compound	symmetry	case	method	computed smallest direct gap [eV]	experimental value
ZnSiN<sub>2</sub>	P3m1	+1.5% biaxial (0001) strain at constant perpendicular cell length	GW (G₀W₀@PBE)	1.757	-
NaSnP	P63mc	-	HSE	1.970	-
SnGeSi10	Cm	-	GGA-PBEsol	0.766	-
14H-SiC	P3m1	+1% biaxial strain in the (0001) plane	GGA-PBE	2.905	unstrained SiC (3C, F-43m): smallest direct gap = 6.0 eV (298 K)
high-temperature clinoenstatite (MgSiO<sub>3</sub>)	C2/c	-	GGA-PBE	4.721	MgSiO3 (enstatite, Pbca): band gap = 8.8 eV (300 K, normal-incidence specular reflectance)
CsO	Immm	-	HSE06@PBE	3.337	-
GeSiC2	P3m1	on the lattice of SnSiC2	GGA-PBEsol	2.569	-
rock-salt KBr	Fm-3m	at 2 GPa	GW (G₀W₀@LDA)	7.177	KBr (Fm-3m) at ambient pressure: band gap = 7.6 eV
WO<sub>2</sub>	P6<sub>3</sub>/mmc	-	PBE+D3(BJ)	1.532	-
TiZrPb<sub>2</sub>O<sub>6</sub>	P4/mmm	initial symmetry P4/mmm	MS2	2.261	-
TiHfSi<sub>2</sub>O<sub>8</sub>	I-4m2	ε<sub>biax</sub> = -1.2% in the (001) plane	HSEsol	4.306	-
GaS	-	sheet, +1.5% biaxial strain in its plane	LAK	3.010	-
Si<sub>2</sub>CGe	I-42d	+2% biaxial (001) strain at constant perpendicular cell length	DFT-LDA	0.327	-
BaAgAs	P63/mmc	+1.5% biaxial strain in the (10-10) plane	HSEsol	0.415	-
TaLiO<sub>3</sub>	Pm-3m	-	HSE06@PBE	4.899	TaLiO3 (R3c): smallest direct gap = 4.9 eV (298 K)
ordered Ga<sub>0.5</sub>Al<sub>0.5</sub>As	P3m1	-	GGA-PBE	0.696	-
HfGeTi<sub>2</sub>O<sub>8</sub>	Pmm2	ε<sub>biax</sub> = -3% in the (001) plane	HSE	4.657	-
2H-PbI2	P-3m1	-2.25% biaxial strain in the (0001) plane, other dimensions held	GW (G₀W₀@LDA)	3.023	unstrained PbI2 (P-3m1): band gap = 2.4 eV (approximate)
AgAlSSe	Cc	-	GGA-PBEsol	1.390	-
AlZnScO<sub>4</sub>	R3m	ε<sub>biax</sub> = -3.6% in the (0001) plane	HSE	5.080	-
Ti<sub>2</sub>PbCaO<sub>6</sub>	Pmm2	-	WC	2.587	-
ordered Sn<sub>0.2</sub>Si<sub>0.8</sub>C	I-4m2	ε<sub>biax</sub> = +1.5% in the (001) plane	GW (G₀W₀@PBE)	1.906	-
GaCuSTe	R3m	-	HSE	1.533	-
AlBN2	R3m	+0.5% biaxial strain in the (0001) plane	GW (G₀W₀@PBE)	5.533	-